Calculated properties

crystal & symmetry & case & method & surface energy σ [J/m2] \\
\hline
NdNiAl & P-62m & (20-21) surface, no spin & DFT (r2SCAN) & 1.29 \\
Mg2Be3(PO4)3(OH)·6H2O(10-10) & P63 & - & DFT (r2SCAN) & 0.58 \\
ThZr2(11-20) & P6/mmm & - & DFT (r2SCAN) & 1.46 \\
CoRuSbTe3(010) & P21 & spin-restricted & r2SCAN+rVV10 & 1.00 \\
LuSc2WRu4 & Fd-3m & (111) surface & DFT (r2SCAN) & 2.32 \\
TaSe3(10-1) & P21/m & - & r2SCAN+D4 & 0.16 \\
Sc2TaS6 & P-31m & (11-23) surface & r2SCAN+D4 & 0.28 \\
PrOs2(010) & Ama2 & - & r2SCAN+rVV10 & 2.00 \\